DFT results

B2 NiAl [Pm-3m], (110) surface, 8.2 Å film by DFT-PBE → surface energy 1.58 J/m^2
monoclinic Ga3AlP3As [Cm, No. 8], (0 1 0) face, 9.8 Å slab by PET-OMAD-S (machine-learned potential) → surface energy 0.84 J/m^2